Simulation summary

1. amorphous InGaZnO4 of low density (5.53 g/cm³), O atom (bonded to 1 In, 1 Ga and 1 Zn; 2.79 Å from the defect) at an O vacancy holding one H (charge +1; as H on metal; the missing O was bonded to 3 In and 1 Ga; nearest metals Ga at 1.9 Å, In at 2.2 Å, In at 2.4 Å, In at 2.6 Å and Zn at 3.3 Å): r2SCAN (remark: not checked against measurements; a learned potential made the glass; includes a lasting rearrangement of the glass; without the cell's charged background, about 0.2 eV higher per unit of positive charge; with the core hole its sign may differ) initial-state ΔBE(O 1s) vs. the O mean in the defect-free film -0.46 eV, initial-state oxygen 1s core-electron binding energy minus that of the same atom without the defect 0.08 eV
2. In-Zn-O in the amorphous phase (In:Zn at. ratio 2:1), O atom (bonded to 1 In and 3 Zn; 3.34 Å from the defect) at an O vacancy holding one H (charge -1; as H on metal; the missing O was bonded to 3 In and 1 Zn; nearest metals Zn at 1.8 Å, In at 1.8 Å, In at 2.2 Å, Zn at 2.9 Å and In at 3.2 Å): r2SCAN (remark: not checked against measurements; a learned potential made the glass; it may ionize in a larger cell; metals trap two of the electrons, and in HSE06 such forms are almost never as stable as charge +1; without the cell's charged background, about 0.2 eV higher per unit of positive charge; with the core hole its sign may differ) initial-state ΔBE(O 1s) vs. the O mean in the defect-free film 0.26 eV, initial-state oxygen 1s core-electron binding energy minus that of the same atom without the defect 0.02 eV
3. a-In–Ga–Zn–O with cation ratio In:Ga:Zn = 1:3:2, O atom (bonded to 2 Ga and 1 Zn; 2.91 Å from the defect) at interstitial H (charge -1; as H on metal; nearest metals Zn at 1.7 Å, Zn at 1.7 Å, Zn at 2.4 Å, Zn at 3.1 Å and In at 3.1 Å): r2SCAN (remark: not checked against measurements; a learned potential made the glass; usually not the lowest form at this charge; without the cell's charged background, about 0.2 eV higher per unit of positive charge; with the core hole its sign may differ) initial-state ΔBE(O 1s) vs. the O mean in the defect-free film 0.20 eV, initial-state oxygen 1s core-electron binding energy minus that of the same atom without the defect 0.07 eV
4. a-In–Ga–Zn–O with cation ratio In:Ga:Zn = 1:1:4, O atom (bonded to 1 In and 3 Zn; 3.62 Å from the defect) at interstitial H (charge -1; as a hydroxyl; nearest metals Zn at 2.4 Å, Zn at 2.4 Å, Ga at 3.1 Å, In at 3.4 Å and Ga at 3.4 Å): r2SCAN (remark: not checked against measurements; a learned potential made the glass; metals trap two of the electrons, and in HSE06 such forms are almost never as stable as charge +1; without the cell's charged background, about 0.2 eV higher per unit of positive charge; with the core hole its sign may differ) initial-state ΔBE(O 1s) vs. the O mean in the defect-free film -0.09 eV, initial-state oxygen 1s core-electron binding energy minus that of the same atom without the defect 0.21 eV
5. In-Ga-O in the amorphous phase (In:Ga at. ratio 1:2), O atom (bonded to 3 Ga; 3.19 Å from the defect) at an O vacancy holding one H (charge -1; as H on metal; the missing O was bonded to 2 In and 2 Ga; nearest metals Ga at 1.9 Å, Ga at 2.4 Å, In at 2.5 Å, In at 2.6 Å and In at 2.7 Å): r2SCAN (remark: not checked against measurements; a learned potential made the glass; metals trap two of the electrons, and in HSE06 such forms are almost never as stable as charge +1; without the cell's charged background, about 0.2 eV higher per unit of positive charge; with the core hole its sign may differ) initial-state ΔBE(O 1s) vs. the O mean in the defect-free film -0.45 eV, initial-state oxygen 1s core-electron binding energy minus that of the same atom without the defect 0.17 eV
6. a-In–Ga–Zn–O with cation ratio In:Ga:Zn = 2:1:2, O atom (bonded to 1 Ga and 2 Zn; 3.55 Å from the defect) at an O vacancy (charge 0; the missing O was bonded to 1 In and 2 Ga; nearest metals Ga at 1.2 Å, In at 1.9 Å, Ga at 2.1 Å, Ga at 3.3 Å and Zn at 3.4 Å): r2SCAN (remark: not checked against measurements; a learned potential made the glass; it may ionize in a larger cell; with the core hole its sign may differ) initial-state ΔBE(O 1s) vs. the O mean in the defect-free film -0.16 eV, initial-state oxygen 1s core-electron binding energy minus that of the same atom without the defect 0.03 eV
7. amorphous-phase Ga2O3, O atom (bonded to 3 Ga; 3.47 Å from the defect) at an O vacancy holding one H (charge -1; as H on metal; the missing O was bonded to 3 Ga; nearest metals Ga at 1.6 Å, Ga at 1.6 Å, Ga at 2.1 Å, Ga at 3.3 Å and Ga at 3.4 Å): r2SCAN (remark: not checked against measurements; a learned potential made the glass; metals trap two of the electrons, and in HSE06 such forms are almost never as stable as charge +1; without the cell's charged background, about 0.2 eV higher per unit of positive charge; with the core hole its sign may differ) initial-state ΔBE(O 1s) vs. the O mean in the defect-free film 0.06 eV, initial-state oxygen 1s core-electron binding energy minus that of the same atom without the defect 0.19 eV
8. a-In–Ga–Zn–O with cation ratio In:Ga:Zn = 2:2:1, O atom (bonded to 3 Zn; 3.11 Å from the defect) at interstitial H (charge -1; as H on metal; nearest metals Zn at 1.7 Å, Ga at 1.7 Å, Ga at 3.1 Å, Ga at 3.4 Å and Zn at 3.5 Å): r2SCAN (remark: not checked against measurements; a learned potential made the glass; usually not the lowest form at this charge; without the cell's charged background, about 0.2 eV higher per unit of positive charge; with the core hole its sign may differ) initial-state ΔBE(O 1s) vs. the O mean in the defect-free film -0.74 eV, initial-state oxygen 1s core-electron binding energy minus that of the same atom without the defect -0.04 eV
9. amorphous In-Ga-Zn oxide (In:Ga:Zn = 1:3:6), O atom (bonded to 1 In, 1 Ga and 1 Zn; 2.85 Å from the defect) at an O vacancy holding one H (charge +1; as H on metal; the missing O was bonded to 1 Ga and 3 Zn; nearest metals Ga at 1.7 Å, Zn at 2.1 Å, Zn at 2.4 Å, Zn at 2.8 Å and Zn at 3.3 Å): r2SCAN (remark: not checked against measurements; a learned potential made the glass; without the cell's charged background, about 0.2 eV higher per unit of positive charge; with the core hole its sign may differ) initial-state ΔBE(O 1s) vs. the O mean in the defect-free film 0.21 eV, initial-state oxygen 1s core-electron binding energy minus that of the same atom without the defect -0.01 eV
10. amorphous In-Ga-Zn oxide (In:Ga:Zn = 1:2:1), O atom (bonded to 2 In and 1 Ga; 3.38 Å from the defect) at interstitial H (charge -1; as a hydroxyl; nearest metals Ga at 2.5 Å, Ga at 2.6 Å, Ga at 2.9 Å, Ga at 3.0 Å and Zn at 3.2 Å): r2SCAN (remark: not checked against measurements; a learned potential made the glass; metals trap two of the electrons, and in HSE06 such forms are almost never as stable as charge +1; without the cell's charged background, about 0.2 eV higher per unit of positive charge; with the core hole its sign may differ) initial-state ΔBE(O 1s) vs. the O mean in the defect-free film -0.46 eV, initial-state oxygen 1s core-electron binding energy minus that of the same atom without the defect -0.08 eV
11. a-In–Ga–Zn–O with cation ratio In:Ga:Zn = 3:1:2, O atom (of a hydroxyl; neighbours Ga at 1.91 Å (which has 4 O), Zn at 1.92 Å (4 O); H at 0.988 Å; 0.99 Å from the defect) at interstitial H (charge +1; as a hydroxyl; nearest metals Zn at 2.2 Å, Ga at 2.5 Å, Ga at 2.8 Å, Zn at 2.8 Å and In at 3.0 Å): r2SCAN (remark: not checked against measurements; a learned potential made the glass; without the cell's charged background, about 0.2 eV higher per unit of positive charge; with the core hole its sign may differ) initial-state ΔBE(O 1s) vs. the O mean in the defect-free film 0.89 eV, initial-state oxygen 1s core-electron binding energy minus that of the same atom without the defect 0.49 eV
12. amorphous In-Ga-Zn oxide (In:Ga:Zn = 10:1:1), O atom (bonded to 3 In; 3.03 Å from the defect) at interstitial H (charge -1; as H on metal; nearest metals In at 1.8 Å, In at 2.1 Å, Ga at 2.9 Å, In at 3.6 Å and In at 3.7 Å): r2SCAN (remark: not checked against measurements; a learned potential made the glass; usually not the lowest form at this charge; without the cell's charged background, about 0.2 eV higher per unit of positive charge; with the core hole its sign may differ) initial-state ΔBE(O 1s) vs. the O mean in the defect-free film -0.79 eV, initial-state oxygen 1s core-electron binding energy minus that of the same atom without the defect -0.64 eV
13. a-In–Ga–Zn–O with cation ratio In:Ga:Zn = 2:1:3, O atom (bonded to 1 In and 3 Zn; 2.52 Å from the defect) at interstitial H (charge -1; as H on metal; nearest metals Zn at 1.6 Å, Zn at 1.7 Å, In at 2.9 Å, In at 3.1 Å and Zn at 3.3 Å): r2SCAN (remark: not checked against measurements; a learned potential made the glass; usually not the lowest form at this charge; without the cell's charged background, about 0.2 eV higher per unit of positive charge; with the core hole its sign may differ) initial-state ΔBE(O 1s) vs. the O mean in the defect-free film -0.39 eV, initial-state oxygen 1s core-electron binding energy minus that of the same atom without the defect -0.23 eV
14. a-In–Ga–Zn–O with cation ratio In:Ga:Zn = 4:2:3, O atom (bonded to 2 In, 1 Ga and 1 Zn; 3.44 Å from the defect) at interstitial H (charge +1; as a hydroxyl; nearest metals In at 2.6 Å, In at 2.7 Å, Zn at 2.9 Å, In at 3.2 Å and In at 3.3 Å): r2SCAN (remark: not checked against measurements; a learned potential made the glass; without the cell's charged background, about 0.2 eV higher per unit of positive charge; with the core hole its sign may differ) initial-state ΔBE(O 1s) vs. the O mean in the defect-free film 0.73 eV, initial-state oxygen 1s core-electron binding energy minus that of the same atom without the defect 0.01 eV
15. In-Zn-O in the amorphous phase (In:Zn at. ratio 1:3), O atom (bonded to 2 In and 2 Zn; to 3 In and 2 Zn without the defect; 3.57 Å from the defect) at interstitial H (charge -1; as a hydroxyl; nearest metals Zn at 2.4 Å, Zn at 2.4 Å, In at 2.5 Å, In at 2.6 Å and Zn at 3.4 Å): r2SCAN (remark: not checked against measurements; a learned potential made the glass; it may ionize in a larger cell; metals trap two of the electrons, and in HSE06 such forms are almost never as stable as charge +1; without the cell's charged background, about 0.2 eV higher per unit of positive charge; with the core hole its sign may differ) initial-state ΔBE(O 1s) vs. the O mean in the defect-free film 0.21 eV, initial-state oxygen 1s core-electron binding energy minus that of the same atom without the defect 0.06 eV
16. a-In–Ga–Zn–O with cation ratio In:Ga:Zn = 3:1:1, O atom (neighbours Zn at 2.00 Å (which has 4 O), In at 2.10 Å (5 O), In at 2.16 Å (6 O), In at 2.53 Å (6 O)), defect-free, melt-quenched sample 4: r2SCAN (remark: not checked against measurements; a learned potential made the glass) initial-state ΔBE(O 1s) vs. the O mean in the defect-free film -0.01 eV
17. amorphous-phase In2O3, O atom (bonded to 4 In; 2.54 Å from the defect) at interstitial H (charge -1; as H on metal; nearest metals In at 1.9 Å, In at 1.9 Å, In at 2.7 Å, In at 2.7 Å and In at 3.4 Å): r2SCAN (remark: not checked against measurements; a learned potential made the glass; usually not the lowest form at this charge; includes a lasting rearrangement of the glass; without the cell's charged background, about 0.2 eV higher per unit of positive charge; with the core hole its sign may differ) initial-state ΔBE(O 1s) vs. the O mean in the defect-free film 0.08 eV, initial-state oxygen 1s core-electron binding energy minus that of the same atom without the defect -0.14 eV
18. a-In–Ga–Zn–O with cation ratio In:Ga:Zn = 5:1:6, O atom (bonded to 2 In, 1 Ga and 1 Zn; 3.23 Å from the defect) at an O vacancy (charge +2; the missing O was bonded to 2 In and 2 Zn; nearest metals Zn at 1.9 Å, In at 2.2 Å, In at 2.3 Å, Zn at 2.6 Å and Ga at 3.2 Å): r2SCAN (remark: not checked against measurements; a learned potential made the glass; without the cell's charged background, about 0.2 eV higher per unit of positive charge; with the core hole its sign may differ) initial-state ΔBE(O 1s) vs. the O mean in the defect-free film 0.88 eV, initial-state oxygen 1s core-electron binding energy minus that of the same atom without the defect -0.13 eV
19. a-In–Ga–Zn–O with cation ratio In:Ga:Zn = 1:4:1, O atom (bonded to 3 Ga; 3.80 Å from the defect) at an O vacancy (charge +2; the missing O was bonded to 1 In and 2 Ga; nearest metals Ga at 1.7 Å, Ga at 2.1 Å, In at 2.8 Å, Zn at 3.0 Å and Ga at 3.4 Å): r2SCAN (remark: not checked against measurements; a learned potential made the glass; without the cell's charged background, about 0.2 eV higher per unit of positive charge; with the core hole its sign may differ) initial-state ΔBE(O 1s) vs. the O mean in the defect-free film 0.39 eV, initial-state oxygen 1s core-electron binding energy minus that of the same atom without the defect -0.12 eV
20. In-Zn-O in the amorphous phase (In:Zn at. ratio 5:1), O atom (bonded to 3 In and 1 Zn; 3.29 Å from the defect) at an O vacancy (charge +2; the missing O was bonded to 2 In and 1 Zn; nearest metals In at 1.9 Å, Zn at 2.0 Å, In at 2.2 Å, In at 3.0 Å and In at 3.2 Å): r2SCAN (remark: not checked against measurements; a learned potential made the glass; the structure isn't a minimum in HSE06; without the cell's charged background, about 0.2 eV higher per unit of positive charge; with the core hole its sign may differ) initial-state ΔBE(O 1s) vs. the O mean in the defect-free film 0.09 eV, initial-state oxygen 1s core-electron binding energy minus that of the same atom without the defect -0.18 eV
21. a-HfO2-coated a-InGaZnO4, model's only O atom bonded to three Zn and one In in the amorphous InGaZnO4 in a stack: PBEsol on HSE06 geometries (remark: atoms' shifts narrowly missed their lab check; one small model of the interface) initial-state O 1s core-level shift relative to the mean line inside amorphous InGaZnO4 0.15 eV
22. Ga-Zn-O in the amorphous phase (Ga:Zn at. ratio 1:1), O atom (bonded to 2 Ga and 2 Zn; 3.47 Å from the defect) at an O vacancy holding one H (charge +1; as H on metal; the missing O was bonded to 2 Ga and 2 Zn; nearest metals Zn at 1.6 Å, Zn at 1.9 Å, Ga at 3.1 Å, Zn at 3.1 Å and Ga at 3.2 Å): r2SCAN (remark: not checked against measurements; a learned potential made the glass; includes a lasting rearrangement of the glass; without the cell's charged background, about 0.2 eV higher per unit of positive charge; with the core hole its sign may differ) initial-state ΔBE(O 1s) vs. the O mean in the defect-free film 0.28 eV, initial-state oxygen 1s core-electron binding energy minus that of the same atom without the defect 0.17 eV
23. a-In–Ga–Zn–O with cation ratio In:Ga:Zn = 1:1:2, O atom (bonded to 3 In and 1 Zn; 3.53 Å from the defect) at an O vacancy holding one H (charge +1; as H on metal; the missing O was bonded to 1 In, 1 Ga and 2 Zn; nearest metals Zn at 2.0 Å, Zn at 2.0 Å, In at 2.2 Å, Ga at 2.5 Å and Zn at 3.4 Å): r2SCAN (remark: not checked against measurements; a learned potential made the glass; without the cell's charged background, about 0.2 eV higher per unit of positive charge; with the core hole its sign may differ) initial-state ΔBE(O 1s) vs. the O mean in the defect-free film 0.58 eV, initial-state oxygen 1s core-electron binding energy minus that of the same atom without the defect 0.25 eV